Compound  Space group  Case  Functional  Result  experiment
potassium zinc tin arsenide KZn4SnAs2  #166  -  PBEsol  net magnetic moment 0.00 μB/atom  -
ottemannite Sn2S3  -  -  HSE06+D3  theoretical least direct gap 1.06 eV; density 4.98 g/cm³; energy above competing phases 2 meV/atom  density 4.806 g/cm³ (ottemannite, calculated from X-ray cell)
cesium potassium arsenide CsK2As  #225  temperature: 600, doping: 21  a relaxation time of 10 fs in r2SCAN with spin-orbit coupling  peak power factor with electrons at 600 K for 10 fs 25.0 μW/(cm K²); peak power factor with holes at 600 K for 10 fs 59.4 μW/(cm K²)  -
Hf-Zn-Al compound HfZnAl2  #123  -  phonons alone in PBEsol, at 300 K  mean free path of electrons at 300 K 22.9 nm  -
KCaP  Pnma  -  r2SCAN+rVV10  net magnetic moment 0.00 μB/atom  -
lithium calcium nitride LiCaN  #62  -  r2SCAN+rVV10  density 2.41 g/cm³; energy above competing phases -41 meV/atom; cohesive energy 3.69 eV/atom  -
beryllium titanium oxide BeTiO3  #26  -  r2SCAN, of the electrons alone, at long wavelengths  refractive index 1.937; birefringence 0.300  -
Li-Yb-In compound Li2YbIn  #225  -  r2SCAN  density 5.96 g/cm³; energy above competing phases 13 meV/atom; cohesive energy 2.22 eV/atom; states at Fermi level 1.32 per eV per atom  -
zirconium selenide ZrSe2  #227  -  r2SCAN  theoretical Kane energy of the transition across the least direct gap 0.39 eV; theoretical height of the onset of absorption above the band gap 0.22 eV  -
BrF3  #36  -  r2SCAN with independent particles and HSE06's gap, at 589 nm  birefringence at 589 nm, if that lies below the direct gap 0.529; refractive index at 589 nm, if that lies below the direct gap 1.74  -
ScSr2AsO6  #148  -  PBEsol  electronic permittivity 4.42; lowest optical vibration at Γ 23 cm⁻¹; highest vibration at Γ, with the longitudinal shift 791 cm⁻¹; mean frequency of the polar vibrations 189 cm⁻¹  -
Ca-Zn compound Ca5Zn3  #140  -  r2SCAN+rVV10  volume 29.0 Å³/atom  -